First-principles data

- MgAl23N16As8 (P3m1): r²SCAN mean density of states in a window of roughly ±0.4 eV centred on EF 0.070 states/eV per atom
- RhGeTe (Pbca): r²SCAN+D3(BJ)-ATM+SOC ΔHf -0.53 eV/atom
- RbKBrI (P4/mmm, No. 123), tellurium substituting for iodine, 1 of 8 replaced: PBEsol substitution energy E_sub 2.88 eV
- SrYAuSe3 (P2_1/m, No. 11), (010) slab, film 6.1 angstroms in thickness: GAM E_vac − E_CBM 3.41 eV
- fergusonite-type yttrium orthovanadate, lead substituting for vanadium, 1 of 4 replaced: TASK M_tot per cell 1 Bohr magnetons, highest spin moment of any atom 0.184 Bohr magnetons
- Ag8Al (I4/mmm), (100) surface, 17.1 Å film: HISS calculated energy gap 0.00 eV
- Au3Al2 (Pnma, No. 62): MS-B86bl calculated energy gap 0.00 eV
- Pd7AlGe2 (I4/mmm), (100) surface, 4.0 Å film: r²SCAN+D3(BJ)-ATM surface energy per unit area 1.61 J m-2
- Hf2NiGe2 (C2/m): SG4 mean density of states in a window of roughly ±0.2 eV centred on EF 0.506 states/eV per atom
- delafossite cuprous aluminate (R-3m, No. 166), (11-20) slab, film 8.5 angstroms in thickness: r²SCAN+D3(BJ) ionisation energy 4.65 eV
- Y4ScSiTe5 (C2/m): MACE-MPA-0 (machine-learned potential) polycrystalline shear modulus in the Voigt-Reuss-Hill approximation 32.50 GPa, Young's modulus (Voigt–Reuss–Hill average) 79.24 GPa, highest Γ-point phonon frequency of the simulation cell 280.5 cm-1, energy relative to the composition-weighted average of Sc5SiTe5 and Y5SiTe5 in their C2/m forms 21.85 meV atom⁻¹, VRH Poisson's ratio 0.219, polycrystalline longitudinal sound velocity 4.131 km s⁻¹
- MoCo2Al (P4/mmm, No. 123): r²SCAN a-axis lattice constant 2.698 Å, unit cell dimension c 6.563 Å
- YSc5P6 (C2/m), (010) surface, 5.6 Å film: HSE06 (remark: doubtful) calculated min. direct gap 0.245 eV
- VIr3 (Pm-3m), Au substituting for V, 1 in 8: PBEsol substitution energy E_sub 3.29 eV
- Sr2SeBr2, chlorine substituting for bromine in a sheet, 1 of 14 replaced: PBEsol (remark: doubtful) ionisation energy 6.71 eV
- Sc3TiIr4 (P4/mmm, No. 123), (110) slab, film 4.4 angstroms in thickness: HSE06 mean density of states in a window of roughly ±0.2 eV centred on EF 0.393 states/eV per atom
- KLiRhF6 (P312): PBEsol magnetic moment per atom 0.11 Bohr magnetons per atom
- NiCu3 (Pmmn), (001) surface, 4.3 Å film: HSE12s mean density of states in a window of roughly ±0.2 eV centred on EF 0.324 states/eV per atom
- LiLuTe2 (P-3m1), (11-20) surface, 6.3 Å film: r²SCAN ionisation energy 5.34 eV
- PdTeI (P4_2/mmc, No. 131), (001) slab, film 5.6 angstroms in thickness: rMS-RPBEl calculated energy gap 0.00 eV
- MgGa2Al2 (I4/mmm, No. 139), (100) slab, film 10.3 angstroms in thickness: PBEsol+D3 (remark: doubtful) mean density of states in a window of roughly ±0.2 eV centred on EF 0.374 states/eV per atom
- Ag2Ti2HfS6 (P-31m, No. 162): LDA mean density of states in a window of roughly ±0.4 eV centred on EF 0.569 states/eV per atom
- LaPt6Sb (P4/mmm): PET-MAD-S 1.6 (machine-learned potential) mean atomic volume 17.7 A^3/atom
- AlGa3Sb4O16 (C2, No. 5): HSE06 (remark: doubtful: it includes the strain energy of another functional's geometry) energy relative to the composition-weighted average of GaSbO4 and AlSbO4 in their Pnc2 forms 1.501 meV atom⁻¹